{"formula": "K2AgLiTeSe", "sg": "I212121", "xc": "r2SCAN meta-GGA", "remark": "doubtful", "hole mass (harmonic mean over directions) [m_e]": 0.541}
{"formula": "Ag2MgSnCl6", "sg": "R3", "xc": "DFT (PBEsol)", "hole mass (harmonic mean over directions) [m_e]": 1.534, "shear modulus (Hill average) [GPa]": 8.45, "Young's modulus (Hill average) [GPa]": 23.82, "elastic constant C11 [GPa]": 57.62, "elastic constant C12 [GPa]": 38.43}
{"formula": "BiGaO2S", "sg": "P4mm", "xc": "MGGAC", "hole mass (harmonic mean over directions) [m_e]": 0.699}
{"formula": "Cs2SrRuO6", "sg": "Fm-3m", "xc": "MN15-L", "remark": "doubtful", "hole mass (harmonic mean over directions) [m_e]": 3.608}
{"formula": "Al3P2As", "sg": "C222", "xc": "r2SCAN meta-GGA", "hole mass (harmonic mean over directions) [m_e]": 0.331}
{"formula": "MgGeP2O8", "sg": "C2/m", "xc": "r2SCAN meta-GGA", "remark": "doubtful", "hole mass (harmonic mean over directions) [m_e]": 1.859}
{"formula": "Cd2Mg2STe3", "sg": "P3m1", "xc": "r2SCAN+SOC", "hole mass (harmonic mean over directions) [m_e]": 0.307}
{"formula": "SrLuAuS3", "sg": "Cmcm", "xc": "DFT (PBEsol)", "hole mass (harmonic mean over directions) [m_e]": 0.506, "shear modulus (Hill average) [GPa]": 24.45, "Young's modulus (Hill average) [GPa]": 64.92, "Poisson's ratio (Hill average)": 0.328, "longitudinal speed of sound in a polycrystal [km/s]": 3.643}
{"formula": "YScAlN3", "sg": "P3m1", "case": "+1% uniaxial strain along [0001]", "xc": "DFT (PBEsol)", "remark": "doubtful: the gap is so narrow that the bands may be inverted", "hole mass (harmonic mean over directions) [m_e]": 0.423}
{"formula": "Li2BeGeSe4", "sg": "I-4", "xc": "TM", "hole mass (harmonic mean over directions) [m_e]": 0.476}
{"formula": "CsBaSrO6I", "sg": "R3", "xc": "DFT (PBEsol)", "remark": "doubtful", "hole mass (harmonic mean over directions) [m_e]": 3.183}
{"formula": "ScSbSe3", "sg": "P21/m", "xc": "r2SCAN meta-GGA", "hole mass (harmonic mean over directions) [m_e]": 0.413, "shear modulus (Hill average) [GPa]": 14.26, "Young's modulus (Hill average) [GPa]": 35.61, "Poisson's ratio (Hill average)": 0.249, "longitudinal speed of sound in a polycrystal [km/s]": 3.004}
{"formula": "Cd2Pb2SeTe3", "sg": "R3m", "xc": "TASK", "remark": "doubtful", "hole mass (harmonic mean over directions) [m_e]": 0.417}
{"formula": "Cs2KAu3Br6", "sg": "C2/m", "xc": "HSE06 hybrid DFT", "remark": "doubtful", "hole mass (harmonic mean over directions) [m_e]": 1.987}
{"formula": "PdSe2Br2Cl4", "sg": "P-1", "xc": "TASK", "hole mass (harmonic mean over directions) [m_e]": 1.628}
{"formula": "SrPbV2O8", "sg": "P-3", "xc": "LDA+U", "remark": "doubtful", "hole mass (harmonic mean over directions) [m_e]": 2.960}
{"formula": "CdMg6S7", "sg": "R3m", "xc": "OFR2", "hole mass (harmonic mean over directions) [m_e]": 0.666}
{"formula": "RbK2LuBr6", "sg": "R3", "xc": "r2SCAN+SOC", "remark": "doubtful", "hole mass (harmonic mean over directions) [m_e]": 1.584}
{"formula": "CuHg2GaTeS3", "sg": "P1", "xc": "r2SCAN meta-GGA", "remark": "doubtful: the gap is so narrow that the bands may be inverted", "hole mass (harmonic mean over directions) [m_e]": 0.352}
{"formula": "Ba2SrS3", "sg": "P-3m1", "xc": "DFT-LDA", "hole mass (harmonic mean over directions) [m_e]": 0.514, "shear modulus (Hill average) [GPa]": 29.78, "Young's modulus (Hill average) [GPa]": 75.25, "elastic constant C11 [GPa]": 89.47, "elastic constant C12 [GPa]": 29.03}
{"formula": "ZrTeHBr", "sg": "R3m", "xc": "DFT-LDA", "hole mass (harmonic mean over directions) [m_e]": 0.728, "shear modulus (Hill average) [GPa]": 25.94, "Young's modulus (Hill average) [GPa]": 64.43, "elastic constant C11 [GPa]": 151.3, "elastic constant C12 [GPa]": 35.32}
{"formula": "Rb2CdCl2Br2", "sg": "I4/mmm", "xc": "SOGGA", "remark": "doubtful", "hole mass (harmonic mean over directions) [m_e]": 5.344}
{"formula": "Al5AsSb4", "sg": "Cm", "xc": "SOGGA", "hole mass (harmonic mean over directions) [m_e]": 0.192}
{"formula": "Pb4ZnS3Se2", "sg": "I4mm", "xc": "r2SCAN meta-GGA", "hole mass (harmonic mean over directions) [m_e]": 0.672}